DFT results

Within r2SCAN meta-GGA, Ba2ZrTiO6 in P4/mmm (at p = 2 GPa) (remark: doubtful) is found to have a directional harmonic mean hole mass ⟨1/mh*⟩⁻¹ of 1.189 mₑ.
Within DFT (PBEsol), InSnBr3 in Pnma is found to have a directional harmonic mean hole mass ⟨1/mh*⟩⁻¹ of 0.711 mₑ.
Within r2SCAN meta-GGA, AlB3N2As2 in Pmm2 (at 6 GPa) is found to have a directional harmonic mean hole mass ⟨1/mh*⟩⁻¹ of 0.346 mₑ.
Within DFT (PBEsol), α-molybdenum ditelluride (at p = 0.5 GPa) is found to have a directional harmonic mean hole mass ⟨1/mh*⟩⁻¹ of 1.482 mₑ.
Mg2CdZn3Se6 in P3m1 was studied in WC, where its directional harmonic mean hole mass ⟨1/mh*⟩⁻¹ equals 0.403 mₑ.
Within revPBE+D3(BJ), β-tridymite silicon dioxide (strained +4.5% in shear between [1-100] and [11-20]) (remark: doubtful) is found to have a directional harmonic mean hole mass ⟨1/mh*⟩⁻¹ of 1.520 mₑ.
In5ScN6 in P31m was studied in DFT-LDA, where its directional harmonic mean hole mass ⟨1/mh*⟩⁻¹ equals 0.356 mₑ.
Within DFT-LDA, GeSi2 in P3m1 (uniaxial strain ε = +1% along [0001]) is found to have a directional harmonic mean hole mass ⟨1/mh*⟩⁻¹ of 0.181 mₑ, a strain-induced change in total energy of 1.124 meV atom⁻¹ and a uniaxial stress (tension positive) of 1.775 GPa.
Within r2SCAN meta-GGA, zirconium germanate in P-421m is found to have a directional harmonic mean hole mass ⟨1/mh*⟩⁻¹ of 1.974 mₑ.
α-lithium hexahydroaluminate (uniaxial strain ε = +2% along [0001]) was studied in DFT (PBEsol), where its directional harmonic mean hole mass ⟨1/mh*⟩⁻¹ equals 0.985 mₑ, its strain-induced change in total energy equals 0.436 meV atom⁻¹ and its uniaxial stress (tension positive) equals 1.056 GPa.
Within PBE+D3(BJ), Zn4S3Te in Cm (at 8 GPa) is found to have a directional harmonic mean hole mass ⟨1/mh*⟩⁻¹ of 0.345 mₑ.
Within DFT (PBE), β-silicon nitride (-0.75% isotropic strain within the (0001) plane) is found to have a directional harmonic mean hole mass ⟨1/mh*⟩⁻¹ of 1.012 mₑ, a strain-induced change in total energy of 2.106 meV atom⁻¹ and a mean in-plane normal stress in the tension-positive convention of -4.144 GPa.
SnSiO4 in P21 (strained +1.8% in shear between [100] and [010]) was studied in DFT (PBEsol) (remark: doubtful), where its directional harmonic mean hole mass ⟨1/mh*⟩⁻¹ equals 4.410 mₑ.
Within PBE+D3(BJ), SnSb2O6 in R3 (under uniaxial strain of +1.5% in the [11-20] direction, other dimensions fixed) (remark: doubtful) is found to have a directional harmonic mean hole mass ⟨1/mh*⟩⁻¹ of 2.533 mₑ.
Within PW91+U, Li4ZrTiSi2O10 in P4mm (+2.4% biaxial strain in the (001) plane) is found to have a directional harmonic mean hole mass ⟨1/mh*⟩⁻¹ of 1.520 mₑ.
Within DFT-LDA, Mg4Zn3O7 in Cm (under uniaxial strain of +3% in the [001] direction, other dimensions fixed) (remark: doubtful) is found to have a directional harmonic mean hole mass ⟨1/mh*⟩⁻¹ of 1.087 mₑ.